Simulation summary

reaction of gaseous Mo(CH2CHCH2)Cp(CO)2 with TiCl4 to give MoCpCl(CO)2 and Ti(CH2CHCH2)Cl3 / PW6B95-D3(BJ)//ωB97X-D3(BJ) (remark: not checked against measurements) / heat of reaction ΔH at 298 K: 141.8 kJ/mol
metathesis reaction NiCl2 + SiH(CH3)3 → NiHCl + SiCl(CH3)3 in the gas phase / PBE0-D3(BJ)//ωB97X-D3(BJ) (remark: not checked against measurements) / heat of reaction ΔH at 298 K: 30.5 kJ/mol